Computed values

Formula & Symmetry & Theory & Energy of mixing from Al2B3P5 and Al2B3As5 in the Cm structure [meV/atom] \\
\hline
Al2B3As4P & Cm & DFT-PBEsol & 12.41 \\